orthorhombic Al2Ca3N4 (Pnnm) by r2SCAN shifted to the HSE06 gap → n∞ 2.19, ε_inf 4.80, refractive index at 589 nm 2.28, zero-frequency electronic birefringence Δn(0) 0.080, double refraction for 589 nm light 0.097, Abbe number Vd 18
monoclinic CeP4Sr2Th (P2/m) by r2SCAN+rVV10 → Pugh's ductility index (B/G) 1.61, longitudinal sound velocity 4.98 km s⁻¹, speed of sound (transverse waves) 2.90 km s⁻¹, mean sound velocity vm 3.22 km s⁻¹, ΘD 320 K, minimum lattice thermal conductivity 0.67 W/m·K
rhombohedral Hf4InS8 (R-3m) by r2SCAN+rVV10 → average QTAIM atomic volume of In 28.6 Å^3, average QTAIM atomic volume of Hf 12.2 Å^3, average QTAIM atomic volume of S 29.1 Å^3
orthorhombic AsNSr3 (Imma) by r2SCAN+rVV10 shifted to the HSE06 gap → n∞ 2.59, ε_inf 6.70, refractive index at 589 nm 2.93, zero-frequency electronic birefringence Δn(0) 0.018, double refraction for 589 nm light 0.003, direct absorption onset at α = 1 μm⁻¹ 1.78 eV